Calculated properties

Formula; Symmetry; System; Theory; Remark; Result
EuIn2(0001) surface; P6_3/mmc; -; DFT (r2SCAN); on the Eu side of (0001), next to Eu and In; "barrier to splitting gaseous N2 in r2SCAN 2.29 eV; barrier to splitting adsorbed N2 in r2SCAN 2.88 eV; transition-state energy for splitting N2 in r2SCAN 2.288 eV; energy of N2's fragments side by side in r2SCAN 2.24 eV"
Ti6PdGe(211) surface; Pm-3; -; DFT (r2SCAN); on (211); barrier to splitting gaseous N2 in r2SCAN 0.00 eV
SmMo6Se4S4; P1; (010) surface; DFT (r2SCAN); on the SmS side of (010), next to Mo, S and Sm; "barrier to splitting gaseous N2 in r2SCAN 4.50 eV; energy of N2's fragments side by side in r2SCAN 3.13 eV; transition-state energy for splitting N2 in r2SCAN 4.503 eV"
Mo2Al(01-11) surface; P-3m1; -; DFT (r2SCAN); on (01−11), with the saddle 0.18 eV below the gas; barrier to splitting gaseous N2 in r2SCAN 0.00 eV